DFT results

Q: What does r²SCAN give for CaCoSi2 [No. 63]?
A: The nearest-neighbour bond length d(Co–Si) is 2.31 Å and the nearest-neighbour bond length d(Ca–Co) is 2.89 Å.